Calculated properties

compound	symmetry	system	theory	distance between the Si-C neighbours that the load stretches most (at 0% shear strain) [Å]	distance between the Si-C neighbours that the load stretches most (at 1.4% shear strain) [Å]	distance between the Si-C neighbours that the load stretches most (at 3.5% shear strain) [Å]	distance between the Si-C neighbours that the load stretches most (at 7% shear strain) [Å]	distance between the Si-C neighbours that the load stretches most (at 10.5% shear strain) [Å]	distance between the Si-C neighbours that the load stretches most (at 14% shear strain) [Å]
SiC	P6₃mc	6H polytype, pure shear stress on the (0001) plane in the [11̄00] direction	DFT (r2SCAN)	1.884	1.889	1.897	1.912	1.927	1.945